gas-phase ligand exchange Ni(tmeda)Cl2 + SiH3N(CH3)2 → Ni(N(CH3)2)(tmeda)Cl + SiH3Cl, tmeda: tetramethylethylenediamine
functional: collision-limit rate theory on PW6B95-D3(BJ)//ωB97X-D3(BJ)
remark: not checked against measurements; no saddle was found, and the real rate may be far lower
log10 of an upper bound on the rate constant in cm³ molecule⁻¹ s⁻¹ (100 °C, high-pressure limit): -25.2
log10 of an upper bound on the rate constant in cm³ molecule⁻¹ s⁻¹ (200 °C, high-pressure limit): -22.1
log10 of an upper bound on the rate constant in cm³ molecule⁻¹ s⁻¹ (300 °C, high-pressure limit): -20.0
log10 of an upper bound on the rate constant in cm³ molecule⁻¹ s⁻¹ (400 °C, high-pressure limit): -18.5

wurtzite gallium nitride, Zn_Ga-Li_Ga associate, μ_tot(q = -1) = 2 μB, μ_tot(q = -2) = 1 μB
functional: HSE06
remark: the pair isn't bound at some charges; such values missed their lab check
effective phonon energy (charge -1, along the -1/-2 configuration coordinate): 35 meV
relaxation energy (charge -2, from the geometry of charge -1): 0.76 eV
Huang Rhys factor (charge -2, from the geometry of charge -1): 16
effective phonon energy (charge -2, along the -1/-2 configuration coordinate): 43 meV
emission width at 0 K (electron capture at charge -1): 0.45 eV

monoclinic zirconia, Ta_Zr-Ca_Zr associate, charge -1, atom: Ca with 7 O at 2.22 to 2.40 Å, part of the defect
functional: r2SCAN
Bader charge of Ca (ground state): 1.57 e

(0001) surface of α-quartz SiO2 bearing 9.7 geminal silanols per nm², band of the O-H stretch of hydrogen-bonded OH bonded to Hf and Si (one mode per cell) at the reacting site after the step O-H* + HfCl4 → O-HfCl3* + HCl, 1.4 nm² per periodic cell
functional: rev-vdW-DF2
remark: the product may have lower forms
mean length of the stretching bonds: 1.005 Å

am-InGaZnO4, O atom (of those within 4 Å) whose 1s level changes most at an O vacancy (charge +2)
functional: r2SCAN with a full core hole
remark: such values missed their lab check; a learned potential made the glass; some sites include a lasting rearrangement of the glass
centroid of the O K-edge absorption (over 528 to 548 eV, with 1 eV broadening, calibrated to ZnO's measured peak, mean over the 5 sites where it's bonded to 2 In and 1 Ga): 538.29 eV
centroid of the O K-edge absorption (over 528 to 548 eV, with 1 eV broadening, calibrated to ZnO's measured peak, mean over the 3 sites where it's bonded to 3 In): 538.23 eV

the gas-phase abstraction Ir(Me-amd)(CO)2 + NH2 → Ir(CH3NC(CH2)NCH3)(CO)2 + NH3, Me-amd: N,N'-dimethylacetamidinate
functional: r2SCAN-D4//ωB97X-D3(BJ)
remark: the same calculation in ωB97M-V missed its lab check on activation energies
activation enthalpy at 298 K (from separated reactants, doublet path): 2.7 kJ/mol

m-hafnium oxide, Cu_i-S_O associate, O site (3 × Hf, 2.04–2.14 Å), q = -1
functional: r2SCAN
remark: such values missed their lab check
initial-state O 1s binding-energy shift from the perfect crystal (one atom 3.2 Å from the defect's centre, the higher in value of 2 sorts there): -0.25 eV
initial-state O 1s binding-energy shift from the perfect crystal (one atom 3.3 Å from the defect's centre): -0.24 eV
initial-state O 1s binding-energy shift from the perfect crystal (one atom 3.6 Å from the defect's centre): -0.09 eV
initial-state O 1s binding-energy shift from the perfect crystal (one atom 5.2 Å from the defect's centre): -0.33 eV

amorphous oxide of In and Zn in the atomic ratio 5:1, In atom (with a share of the trapped electrons; neighbours O at 2.06, 2.22, 2.23 and 2.37 Å; nearest metal In at 2.93 Å; 1.95 Å from the defect) at an O vacancy holding one H (charge -1; as H on metal; the missing O was bonded to 3 In; nearest metals In at 1.7 Å, In at 1.9 Å, In at 2.3 Å, Zn at 3.0 Å and In at 3.8 Å)
functional: r2SCAN
remark: not checked against measurements; a learned potential made the glass; it may ionize in a larger cell; metals trap two of the electrons, and in HSE06 such forms are almost never as stable as charge +1; without the cell's charged background, about 0.2 eV higher per unit of positive charge; with the core hole its sign may differ
initial-state In 1s binding-energy shift (relative to its element's mean in the defect-free film): 0.20 eV
initial-state In 1s binding-energy shift (relative to the same atom without the defect): 0.21 eV

clean In2O3(111), bixbyite (D5_3) structure, ligand transfer O* + CF4 → O-CF3* + F*, which hands F to a top In atom (originally bonded to 5 O), 1.78 nm² slab cell
functional: ωB97M-V//r2SCAN+rVV10
remark: not checked against measurements
adsorption energy before reaction (negative if bound): -0.34 eV

Al2SiO5/GaN(0001), O atom (bonded to 1 Si at 1.66 Å and 1 Al at 1.70 Å with an angle of 148°; 3.3 Å from the defect's centre; 1.2 Å into the amorphous Al2SiO5 from the interface at the N face (000-1) of GaN) at an N dangling bond (backed by three Ga) with O in place of the N (charge 0; 1.2 Å into the GaN from the interface at the N face (000-1) of GaN) in a stack
functional: HSE06 ΔSCF
remark: atoms' shifts narrowly missed their lab check; one small model of the interface
core-level O 1s binding-energy shift (relative to the mean line inside the amorphous Al2SiO5 without the defect): -0.89 eV

hydroxylated hexagonal La2O3(0001) surface with 10.0 OH/nm², reaction O-AlMe(OiPr)* + H2O → O-Al(OH)(OiPr)* + CH4 (co-reactant's ligand exchange; following O-H* + AlMe2(OiPr) → O-AlMe(OiPr)* + CH4; the grafted Al is bonded to one O and one OH of the surface), in-plane supercell area 1.20 nm²
functional: rev-vdW-DF2//r2SCAN+rVV10
remark: not checked against measurements
adsorption energy before reaction (negative if bound): -0.69 eV
reaction energy (from the separated reactants to the separated products): -1.56 eV
reaction energy (from the separated reactants to the adsorbed products, before desorption): -1.73 eV
desorption energy of the gaseous product: 0.17 eV

(001)-oriented SnF4 surface, reaction Sn(tfac)2* + 2 F* → Sn vacancy + SnF2(tfac)2(g) (tfac = trifluoroacetylacetonate) at a top Sn atom (originally bonded to 6 F), 1.65 nm² slab cell
functional: rev-vdW-DF2//r2SCAN+rVV10
remark: not checked against measurements
desorption energy of the etch product: 2.98 eV

the gas-phase ligand exchange Ru(CH3)Cp(CO)2 + AlCl3 → Ru(CH3)Cl(CO)2 + AlCpCl2
functional: r2SCAN-D4//ωB97X-D3(BJ)
remark: not checked against measurements; a lower saddle may exist
transition-state enthalpy at 298 K (relative to the separated reactants, singlet path, step 1 of 2): 41.2 kJ/mol

gaseous Zr(NH2), name: amidozirconium
functional: G0W0@ωB97X-D3(BJ)//ωB97X-D3(BJ)
remark: not checked against measurements; a ground state's spin is unsure
binding energy of occupied level 1 (counted from the highest, with levels of like energy grouped): 5.9 eV
binding energy of occupied level 2 (counted from the highest, with levels of like energy grouped): 6.4 eV
binding energy of occupied level 3 (counted from the highest, with levels of like energy grouped): 6.9 eV
binding energy of occupied level 4 (counted from the highest, with levels of like energy grouped): 10.3 eV
binding energy of occupied level 5 (counted from the highest, with levels of like energy grouped): 13.3 eV
binding energy of occupied level 6 (counted from the highest, with levels of like energy grouped): 16.6 eV

Si(100)-(2×1), with one H on each dimer atom, etch step (*Si)SiF3 + HF(g) + NH3(g) → *SiH + NH3(g) + SiF4(g) (HF breaking the last Si-Si back bond, with NH3 as the proton's relay; once the site has reacted with 2 HF), 1.18 nm² cell
functional: rev-vdW-DF2//r2SCAN+rVV10
remark: r2SCAN+rVV10 missed its lab check on barriers; a higher saddle may lie on the way
activation barrier (from the adsorbed state): 0.64 eV

pristine Ir(111), band of the bend of CH bonded to two C and Ir (mixed with the C-C stretch of CH bonded to two C and Ir; the highest in wavenumber of 5 such; 2 modes per cell) at the reacting site after the step RuCp2 → Ru(C5H5)* + C5H5*, 1.0 nm² per periodic cell
functional: r2SCAN+rVV10
remark: such values missed their lab check in r2SCAN+rVV10; the product may have lower forms
harmonic wavenumber of the band's lowest mode: 1359 cm-1
harmonic wavenumber of the band's highest mode: 1390 cm-1

substrate-free Hf0.5Zr0.5O2 film 6 cation layers thick, cut parallel to the (001) plane of the antipolar Pbca crystal, indexed on a 10.0 × 5.2 × 5.1 Å cell, Hf and Zr in alternate planes, bare, doped with 1 Ge for Hf per 53 Å² cell, dopants in the second cation layer
functional: PBEsol on r2SCAN+rVV10 geometries
remark: the same calculation in r2SCAN+rVV10 missed its lab check
segregation energy from the film's middle (negative if favorable): -0.637 eV per Ge

loss of one H atom from adsorbed CH3CH2CH2CH3 to the Rh(100) surface, leaving CH3CH2CH2CH2* and H*
functional: harmonic transition-state theory on optB88-vdW//rev-vdW-DF2
remark: the same calculation in rev-vdW-DF2 missed its lab check on barriers
log10 of the forward rate constant in s⁻¹ (200 °C): 7.3
log10 of the forward rate constant in s⁻¹ (300 °C): 8.2
log10 of the forward rate constant in s⁻¹ (400 °C): 8.8
log10 of the backward rate constant in s⁻¹ (300 °C, per site at unit coverages): 7.9
log10 of the reaction probability per collision from the gas (300 °C): -1.8

bare Cu(111), surface Cu atom (bonded to 9 Cu, and to W of the adsorbate; 0.2 Å below the adsorbate-free surface's top heavy atom) beside intact adsorbed WCl5, coverage 1.14 per nm²
functional: RPBE ΔSCF on r2SCAN+rVV10 geometries
remark: its lab check passed, but had no case like this; may be in another magnetic state
core-level Cu 2p3/2 binding energy (from the Fermi level, calibrated to one measured line): 932.58 eV
core-level Cu 2p3/2 binding-energy shift (relative to the substrate's own line): -0.23 eV

aqueous cleavage of the Si-B bond of SiF3-BH3⁻ (a cluster model of boron-doped silicon) by F⁻, 3 additional explicit H₂O, etchant at 1 mol L⁻¹, associative reaction path
functional: LC-ωPBE-D3(BJ)/SMD//B3LYP-D4
remark: this method missed its lab check; the change with temperature is unreliable; continuum solvation is poor at so high a charge
log10 of the Eyring rate per bond in s⁻¹ (80 °C, 1 mol/L of etchant): -9.1

molybdenum phosphide (P-6m2), vacancy-mediated migration of Si, at a Mo lattice site with a paired Mo vacancy, rich limits bounded by the pure elements or by spontaneously forming vacancies, no competing compounds included
functional: r2SCAN
remark: this method missed its lab check; a structure wasn't relaxed in its final electronic state; diffusion in real samples may be far faster
activation energy of diffusion with equilibrium vacancies (Mo-rich): 5.15 eV
activation energy of diffusion with equilibrium vacancies (P-rich): 3.73 eV

diamond-cubic germanium, S_Ge-Al_Ge associate, at the measured lattice, charge 0, spin 1/2, about C3v symmetry, nucleus: Ge with 4 Ge at 2.45 to 2.46 Å, 9.78 Å from the atom with the most spin, mean of 3 alike
functional: HSE06
remark: the cell is far too small for this state; sensitive to the k-mesh
net spin on the atom (in its Voronoi cell): 0.003 electrons
net s spin on the atom (in its PAW sphere): 0.001 electrons

V on Si's site with added H near the interface of nitrided SiO2 on the polar faces of 4H-SiC, 3.1 Å inside 4H-SiC at interface 1 with nitrided SiO2 (Si face, (0001))
functional: HSE06
remark: one site in one model
net spin moment (charge state -1): 1 μB
largest Hirshfeld spin of one atom, on V (charge state -1): 0.97 μB

the reaction Co(CH3N(CH2)CH2CH2N(CH3)CH3)* → Co* + CH3N(CH2)CH2CH2N(CH3)CH3* on Al/Co-terminated CoAl(110) precovered with 4.4 AlCl per nm², 0.91 nm² cell
functional: harmonic transition-state theory on optB88-vdW//rev-vdW-DF2
remark: the same calculation in rev-vdW-DF2 missed its lab check on clean surfaces' barriers; a lower path may have been missed; DFT didn't follow the whole path
log10 of the forward rate constant in s⁻¹ (200 °C): -1.6
log10 of the forward rate constant in s⁻¹ (300 °C): 0.9
log10 of the forward rate constant in s⁻¹ (400 °C): 2.7
log10 of the backward rate constant in s⁻¹ (300 °C, per site at unit coverages): 2.9